Calculated properties

formula	space group	case	functional	result
TiGa3	P4/mmm	-	r2SCAN	resistivity times mean free path, ρλ (in the basal plane) 9.675 10⁻¹⁶ Ω m²; resistivity times mean free path, ρλ (along c) 10.80 10⁻¹⁶ Ω m²
AlNi	No. 166	-	PBEsol	resistivity times mean free path, ρλ (in the basal plane) 11.20 10⁻¹⁶ Ω m²; resistivity times mean free path, ρλ (along c) 6.662 10⁻¹⁶ Ω m²
1T-palladium ditelluride	-	3 GPa	PBEsol	resistivity times mean free path, ρλ (in the basal plane) 11.89 10⁻¹⁶ Ω m²; resistivity times mean free path, ρλ (along c) 12.40 10⁻¹⁶ Ω m²
fluorite-type cobalt disilicide	No. 225	ε_[001] = -1%, uniaxial	r2SCAN	resistivity times mean free path, ρλ (in the basal plane) 9.233 10⁻¹⁶ Ω m²; resistivity times mean free path, ρλ (along c) 9.478 10⁻¹⁶ Ω m²; energy relative to the unstrained cell 0.573 meV/atom; uniaxial stress, positive in tension -1.464 GPa
α-Ti	P63/mmc	+0.8% biaxial strain in the (0001) plane	PBEsol	resistivity times mean free path, ρλ (in the basal plane) 11.97 10⁻¹⁶ Ω m²; resistivity times mean free path, ρλ (along c) 10.24 10⁻¹⁶ Ω m²; energy relative to the unstrained cell 1.115 meV/atom; mean in-plane stress, positive in tension 1.552 GPa
L12 Pt₃Sn	-	biaxial ε_∥ = +1%, (001) plane	PBEsol	resistivity times mean free path, ρλ (in the basal plane) 37.66 10⁻¹⁶ Ω m²; resistivity times mean free path, ρλ (along c) 26.72 10⁻¹⁶ Ω m²; energy relative to the unstrained cell 2.481 meV/atom; mean in-plane stress, positive in tension 2.350 GPa
hexagonal niobium diboride	-	-	r2SCAN	resistivity times mean free path, ρλ (in the basal plane) 6.136 10⁻¹⁶ Ω m²; resistivity times mean free path, ρλ (along c) 5.851 10⁻¹⁶ Ω m²
epsilon-zirconium(II) hydride	No. 139	-	LDA	resistivity times mean free path, ρλ (in the basal plane) 19.85 10⁻¹⁶ Ω m²; resistivity times mean free path, ρλ (along c) 17.88 10⁻¹⁶ Ω m²
AgCu2Sb	P-6m2	-	PBEsol	resistivity times mean free path, ρλ (in the basal plane) 8.211 10⁻¹⁶ Ω m²; resistivity times mean free path, ρλ (along c) 7.417 10⁻¹⁶ Ω m²
LaCu₂	No. 191	7.5 GPa	r2SCAN	resistivity times mean free path, ρλ (in the basal plane) 9.435 10⁻¹⁶ Ω m²; resistivity times mean free path, ρλ (along c) 14.31 10⁻¹⁶ Ω m²
CsCl-type ruthenium monoaluminide	-	biaxial ε_∥ = -0.75%, (111) plane	r2SCAN	resistivity times mean free path, ρλ (in the basal plane) 5.478 10⁻¹⁶ Ω m²; resistivity times mean free path, ρλ (along c) 5.599 10⁻¹⁶ Ω m²; energy relative to the unstrained cell 2.113 meV/atom; mean in-plane stress, positive in tension -3.439 GPa
TaRhAl₂	No. 123	lattice fixed to that of TaRhCo₂	r2SCAN	resistivity times mean free path, ρλ (in the basal plane) 8.404 10⁻¹⁶ Ω m²; resistivity times mean free path, ρλ (along c) 15.28 10⁻¹⁶ Ω m²
beta-elemental tin	No. 141	biaxial ε_∥ = +0.8%, (001) plane	r2SCAN	resistivity times mean free path, ρλ (in the basal plane) 8.274 10⁻¹⁶ Ω m²; resistivity times mean free path, ρλ (along c) 9.600 10⁻¹⁶ Ω m²; mean in-plane stress, positive in tension 0.646 GPa
fcc iridium	-	ε_[001] = +3.6%, uniaxial	PBEsol	resistivity times mean free path, ρλ (in the basal plane) 3.850 10⁻¹⁶ Ω m²; resistivity times mean free path, ρλ (along c) 3.487 10⁻¹⁶ Ω m²; energy relative to the unstrained cell 27.83 meV/atom; uniaxial stress, positive in tension 17.23 GPa
hexagonal molybdenum monophosphide	-	8 GPa	PBEsol	resistivity times mean free path, ρλ (in the basal plane) 12.20 10⁻¹⁶ Ω m²; resistivity times mean free path, ρλ (along c) 8.803 10⁻¹⁶ Ω m²
HfVMoC₂	No. 160	-	r2SCAN	resistivity times mean free path, ρλ (in the basal plane) 16.66 10⁻¹⁶ Ω m²; resistivity times mean free path, ρλ (along c) 18.24 10⁻¹⁶ Ω m²; Poisson's ratio (Hill average) 0.247; longitudinal speed of sound in a polycrystal 6.652 km/s; transverse speed of sound in a polycrystal 3.854 km/s; elastic Debye temperature 555.6 K